Computed values

rhombohedral BaRh<sub>2</sub>Zn (space group R3m) by r2SCAN → computed band gap E<sub>g</sub> 0.00 eV